First-principles data

α-cristobalite SiO₂(101) with a single-silanol density of 4.9 nm⁻², band of the Hf-O stretch of O bonded to Hf and O (mixed with the bend of OH bonded to Hf and Si; 2 modes per cell) at the reacting site after the step O-HfCl3* + H2O2 → O-HfCl2(OOH)* + HCl (earlier: HfCl4 binds at O-H and loses Cl as HCl), cell covering 1.6 square nanometres / HSE06-D3(BJ) (remark: not checked against measurements; the product may have lower forms; less sure, as it couples to atoms that were held) / IR band intensity per simulation cell (electric field along the surface normal): 4.3 km/mol